Calculated properties

Crystal & System & Theory & Nearest-neighbor Zn–Ge distance (4 Ge atoms) [Å] & Zn–Ge stretching force constant for the 4 nearest Ge neighbors [eV/Å²] \\
\hline
zinc-blende GeSi & Zn-on-Si substitution (Zn$_{Si}$), ordered model, q = -2 & HSE06 & 2.38 & 6.5 \\